Calculated properties

Mg2Ag5Sn in I4/mmm / r2SCAN / average QTAIM charge of Mg: 1.57 e / average QTAIM charge of Ag: -0.58 e / average QTAIM charge of Sn: -0.24 e